DFT results

At the HSE06 level, Cs2CeO3 (space group Cmc21) shows an integrated molar absorption coefficient of the strongest IR line at the HSE06 level of 1219 km/mol per formula unit, a volume-normalized sum of all IR mode intensities calculated with HSE06 of 31.14 km/mol per Å³, a HSE06-calculated ratio of the strongest infrared line's strength to the summed strength of all lines of 27 % and a frequency of the highest optical mode at Γ calculated with the HSE06 hybrid functional, neglecting LO–TO splitting of 618 cm⁻¹. According to PBEsol, with the gap widened to HSE06's, thorium(IV) phosphide (space group I-43d) (carriers: electrons) has a high-frequency dielectric constant with the band gap corrected to the HSE06 value of 20.6 and a static dielectric constant with the band gap corrected to the HSE06 value of 36.3. At the r2SCAN+rVV10 level, Na5(BrO3)4F·2H2O (space group I4) shows a formation enthalpy of -0.8 eV/atom. According to r2SCAN+rVV10, PbZrSi2Se6 (space group P312) has a bulk modulus B of 27 GPa. At the r2SCAN level, CaVO2 (space group R-3m) shows a maximum on-site magnetic moment of 2.12 μB, a magnetic polarization J of 0.00 T and an energy by which FM order is favored over the best competing order of -176 meV per magnetic atom. At the HSE06+D3 level, HfS3 (space group P21/m) shows a volume per atom of 20 Å3/atom. At the r2SCAN+rVV10 level, γ-indium monoselenide shows a volume per atom of 29 Å3/atom. According to r2SCAN, Hf4TiAl3C7 (space group P3m1) has a bulk modulus B of 217 GPa. According to r2SCAN+rVV10, a (01-1) slab of (BF3)(PF3) (space group P1) has a specific surface energy of 0.1 J/m2. According to Meep, on r2SCAN, SrHf3C2N2 (space group R-3m) has a wire-grid polarization extinction ratio (PER) at 193 nm of 37.0 dB and a TM transmittance of the wire grid at 193 nm of 25 %. According to HSE06, In4Ga3N7 (space group P31) has a calculated smallest direct gap of 1.32 eV. At the r2SCAN level, the (110) surface of LuY2Au6 (space group I4/mmm) shows a work function Φ of 3.8 eV. At the HSE06 level, hafnium tungstate (space group C2/m) shows a volume per atom of 17 Å3/atom. At the r2SCAN level, B2CN (space group Amm2) shows a formation enthalpy of -0.3 eV/atom. According to r2SCAN, InTaO3 (space group R-3) has a bulk modulus B of 33 GPa. According to a fit to the RPA's screening (on r2SCAN's bands), scandium niobate (space group P21212) has an inverse screening length of 1.43 Å⁻¹. At the r2SCAN+rVV10 level, Ac3O4 (space group I-43d) shows a density of 10.40 g/cm^3, a formation energy with respect to competing phases of 251 meV per atom, a cohesion energy of 6.48 eV/atom and a DOS at EF of 0.63 per eV per atom. According to HSE06, theta-Al2O3 (space group C2/m) (temperature: 300, grain: 1) has a HSE06 lattice thermal conductivity κ_lat in the c direction at 300 K from the phonon Boltzmann equation of 33.91 W/mK. Experiment gives Al2O3 (sapphire, R-3c) a thermal conductivity of 40 W/(m K) (single crystal, along c, 298 K). At the r2SCAN+U level, vanadyl arsenate (space group Pnma) shows a net spin moment of 0.0 Bohr magnetons per atom. According to r2SCAN+U+rVV10, CoAl(BO3)2 (space group R-3) has a net spin moment of 0.0 Bohr magnetons per atom. At the r2SCAN+rVV10 level, CaIn2Se3 (space group P-3m1) shows a minimum principal-axis plasma energy ħω_p,min of 0.75 eV, a middle principal plasma frequency normalised by the highest of 1, a flat-surface solar absorptance of 60 %, a light transmittance τv of a layer of thickness 200 nm under daylight illumination of 15 %, a quasi-static Q_LSPR (−ε1/ε2) at 555 nm of 0.00 and a reflectance R at λ = 555 nm of 24 %. At the r2SCAN+rVV10 level, Ba3Ag8 (space group P-6m2) shows a frequency of the lowest Γ-point optical mode of 28 cm⁻¹ and a highest zone-centre vibrational wavenumber excluding the longitudinal-optical (LO) shift of 148 cm⁻¹. At the r2SCAN level, Te8Se (space group C2) shows a bulk modulus B of 15 GPa. At the perturbation theory (r2SCAN) level, Mg2GeSe4 (space group Pnma) shows a clamped-ion permittivity ε∞ used for AMSET transport calculations of 6.0.